First-principles data

When a Si–F defect pair (Si_La–F_O) in A-type La2O3 (charge +1, spin 1/2, on the O site with 6 La at a mean 2.73 Å, about C1 symmetry, nucleus: La with 7 O at 2.34 to 2.79 Å, 3.85 Å from the atom with the most spin) is calculated with DFT-HSE06 (remark: hardly checked against measurements for such a metal; this charge is never the stable one; the cell is far too small for this state; the orbital term is left out, and may be large; the isotropic part lacks core polarization), the ¹³⁹La Fermi contact hyperfine coupling is 24.0 MHz and the b(¹³⁹La) (A∥ = a_iso + 2b) is -0.38 MHz.